First-principles data

compound; space group; method; remark; alloy formation enthalpy from the P4mm parent compounds PbTiO3 and PbSnO3 [meV atom⁻¹]
tetragonal Pb2TiSnO6; #107; TPSS; doubtful: the cell and its end members may not have kept one structure; 1.101